Computed values

crystal  symmetry  method  density of states within about 0.4 eV of the Fermi level [states/eV per atom]
PbCdTe2  R-3m  r2SCAN  0.080